Within r2SCAN with HSE06 band edges, Ba vacancy in Ba6Sc2Al4O15 [P2/c] (site 4g at 0.03 0.25 0.59) (remark: further charges may be stable) is found to have a unpaired electrons (charge 0) of 0.00, a unpaired electrons (charge -1) of 1 and a unpaired electrons (charge -2) of 0.00.
Within r2SCAN+rVV10 with HSE06 band edges, substitutional Co on the Ga site in Ga₄HgSb₄Te [R3m, no. 160] (Wyck. 3a, frac. coords. 0 0 0.2) (remark: further charges may be stable) is found to have a unpaired electrons (charge -1) of 3.
Substitutional Ni on the Mg site in geikielite (TiMgO₃) was studied in r2SCAN with HSE06 band edges (remark: further charges may be stable), where its unpaired electrons (charge +4) equals 0.00, its unpaired electrons (charge +2) equals 0.00, its unpaired electrons (charge +1) equals 1, its unpaired electrons (charge 0) equals 2 and its unpaired electrons (charge -1) equals 1.
O on Bi's site in Y3Au3Bi4 [I-43d] was studied in r2SCAN+rVV10 with HSE06 band edges (remark: further charges may be stable), where its unpaired electrons (charge +1) equals 0.00, its unpaired electrons (charge -1) equals 0.00 and its unpaired electrons (charge -2) equals 1.
Within r2SCAN with HSE06 band edges, an Ir vacancy in IrSiS [P2₁/c, no. 14] is found to have a unpaired electrons (charge +1) of 0.00, a unpaired electrons (charge 0) of 1 and a unpaired electrons (charge -1) of 0.00.
A Ge vacancy in skutterudite Co₂Ge₃S₃ (Wyckoff site 18f, x = 0.01, y = 0.84, z = 0.34) was studied in r2SCAN with HSE06 band edges (remark: further charges may be stable), where its unpaired electrons (charge -1) equals 3, its unpaired electrons (charge -2) equals 2 and its unpaired electrons (charge -3) equals 1.
Substitutional Ni on the Zr site in zirconium oxide ZrO₂ [P4₂/nmc, no. 137] was studied in r2SCAN with HSE06 band edges (remark: further charges may be stable), where its unpaired electrons (charge +3) equals 1, its unpaired electrons (charge +2) equals 0.00, its unpaired electrons (charge -1) equals 3, its unpaired electrons (charge -2) equals 2, its unpaired electrons (charge -3) equals 1 and its unpaired electrons (charge -4) equals 0.00.
Within r2SCAN+rVV10 with HSE06 band edges, the Ga self-interstitial in gallium aluminum antimonide Ga₂AlSb₃ [I4̄m2, no. 119] is found to have a unpaired electrons (charge +1) of 0.00 and a unpaired electrons (charge 0) of 1.
Within r2SCAN+rVV10 with HSE06 band edges, an O vacancy in C₁₄H₁₃N₅O₅ [P1̄, no. 2] (2i site at (0.38, 0.73, 0.93)) (remark: Its formation energy is below zero at every Fermi level, so either the crystal takes up this defect in bulk, or a competing phase that would limit it isn't listed) is found to have a unpaired electrons (charge +1) of 1 and a unpaired electrons (charge 0) of 0.00.
Substitutional vanadium on the Mg site in magnesium cadmium sulfide MgCd₂S₃ [Imm2, no. 44] was studied in r2SCAN with HSE06 band edges, where its unpaired electrons (charge +2) equals 1, its unpaired electrons (charge +1) equals 2 and its unpaired electrons (charge 0) equals 3.
Mg vacancy in MgBeSn2As4 [I-4] was studied in r2SCAN+rVV10 with HSE06 band edges, where its unpaired electrons (charge +2) equals 0.00, its unpaired electrons (charge +1) equals 1, its unpaired electrons (charge 0) equals 0.00 and its unpaired electrons (charge -2) equals 0.00.
Within r2SCAN with HSE06 band edges, substitutional Cr on the Cu site in wurtzite-stannite HgCu₂GeS₄ [Pmn2₁, no. 31] is found to have a unpaired electrons (charge +1) of 4 and a unpaired electrons (charge 0) of 5.
Interstitial B in zinc-blende InP [F-43m] was studied in r2SCAN+rVV10 with HSE06 band edges (remark: further charges may be stable), where its unpaired electrons (charge +3) equals 0.00, its unpaired electrons (charge +2) equals 1, its unpaired electrons (charge +1) equals 0.00 and its unpaired electrons (charge 0) equals 1.
Within r2SCAN with HSE06 band edges, substitutional P on the N site in Si₂ON₂ [Cmc2₁, no. 36] (remark: further charges may be stable) is found to have a unpaired electrons (charge +1) of 1, a unpaired electrons (charge 0) of 0.00 and a unpaired electrons (charge -2) of 0.00.
Within r2SCAN with HSE06 band edges, substitutional N on the O site in Al₂Si₂O₇ [C2/c, no. 15] (Wyckoff site 8f, x = 0.22, y = 0.27, z = 0.37) (remark: further charges may be stable) is found to have a unpaired electrons (charge 0) of 1 and a unpaired electrons (charge -1) of 0.00.
Within r2SCAN with HSE06 band edges, an interstitial H atom in B₂CS [I4̄2d, no. 122] is found to have a unpaired electrons (charge +1) of 0.00, a unpaired electrons (charge 0) of 1 and a unpaired electrons (charge -1) of 0.00.
Substitutional Zn on the In site in copper magnesium indium sulfide CuMg₂InS₄ [I4̄2m, no. 121] was studied in r2SCAN with HSE06 band edges (remark: further charges may be stable), where its unpaired electrons (charge 0) equals 1 and its unpaired electrons (charge -1) equals 0.00.
Within r2SCAN with HSE06 band edges, a Lu-on-Ba antisite defect in barium lutetium oxide BaLu₂O₄ [Pnma, no. 62] (remark: further charges may be stable) is found to have a unpaired electrons (charge +1) of 0.00 and a unpaired electrons (charge 0) of 1.
Within r2SCAN with HSE06 band edges, substitutional La on the Sr site in strontium gallium niobium oxide Sr₂GaNbO₆ [I4/m, no. 87] (remark: further charges may be stable) is found to have a unpaired electrons (charge +1) of 0.00 and a unpaired electrons (charge 0) of 1.
Mg vacancy in Mg4SnSe6 [Cc] (site 4a at 0.15 0.38 0.48) was studied in r2SCAN+rVV10 with HSE06 band edges (remark: further charges may be stable), where its unpaired electrons (charge +2) equals 0.00, its unpaired electrons (charge +1) equals 1, its unpaired electrons (charge -1) equals 1 and its unpaired electrons (charge -2) equals 0.00.
A Sb-on-Al antisite defect in gallium aluminum antimonide Ga₇AlSb₈ [F4̄3m, no. 216] was studied in r2SCAN+rVV10 with HSE06 band edges (remark: further charges may be stable), where its unpaired electrons (charge +2) equals 0.00, its unpaired electrons (charge +1) equals 1 and its unpaired electrons (charge 0) equals 0.00.
Within r2SCAN with HSE06 band edges, substitutional Si on the As site in Zn₄O₉As₂ [P2₁/c, no. 14] (site multiplicity 4, Wyckoff letter e, coordinates 0.0 0.52 0.21) (remark: further charges may be stable) is found to have a unpaired electrons (charge 0) of 1 and a unpaired electrons (charge -1) of 0.00.
Within r2SCAN with HSE06 band edges, the O self-interstitial in indium tungsten oxide In₆WO₁₂ [R3̄, no. 148] is found to have a unpaired electrons (charge +3) of 1, a unpaired electrons (charge +2) of 0.00, a unpaired electrons (charge +1) of 1, a unpaired electrons (charge 0) of 0.00 and a unpaired electrons (charge -2) of 0.00.
Substitutional Sn on the In site in garnet-type In₂Ca₃Si₃O₁₂ was studied in r2SCAN with HSE06 band edges, where its unpaired electrons (charge +1) equals 0.00, its unpaired electrons (charge 0) equals 1 and its unpaired electrons (charge -1) equals 0.00.